When CuGaS2 (110) on a rhombohedral LaAlO3 (11-20) substrate is calculated with r2SCAN+rVV10, the work of separation (WoS) is 1.34 J/m^2, the shortest nearest-neighbor distance across the interface is 1.88 Å and the potential step due to the interface dipole is 1.40 eV. We ran a dielectric-dependent hybrid with spin–orbit coupling on the NaSbO3/PbTiO3 heterojunction, strained to LaAl0.75Ga0.25O3 (001) (remark: this method failed a lab check: barrier for electrons) and found that its conduction band offset ΔEc (positive if lower in NaSbO3) is 0.676 eV.